Calculated properties

the gas-phase dissociative ionization e⁻ + ReF4 → ReF3⁺ + F + 2 e⁻
functional: B2GP-PLYP-D3(BJ)//ωB97X-D3(BJ)
remark: not checked against measurements
thermodynamic threshold energy at 0 K: 13.53 eV

the reaction TiCpCl3* → TiCpCl2* + Cl* on Al-terminated γ-TiAl(110)
functional: harmonic transition-state theory on r2SCAN+rVV10//rev-vdW-DF2
remark: the same calculation in rev-vdW-DF2 missed its lab check on barriers; the energy of spin polarization is rev-vdW-DF2's; only an estimate, as no saddle converged; the slab's lower magnetic state isn't used
log10(k<sub>1</sub>/s⁻¹), forward step, T = 200 °C: 9.8
log10(k<sub>1</sub>/s⁻¹), forward step, T = 300 °C: 10.1
log10(k<sub>1</sub>/s⁻¹), forward step, T = 400 °C: 10.3
log10 of the site-normalized backward rate constant in s⁻¹ at unit coverages, 300 °C: 3.0
log10 of the reaction probability per incident gas molecule at 300 °C: -0.1